Simulation summary

Q: What does DFT (r2SCAN) give for the neutral Sc vacancy in perovskite scandium chromite (supercell size: 40 atoms) (remark: not the ground state)?
A: The net spin moment of the cell is 21 μB and the largest spin moment on one atom is 2.312 μB.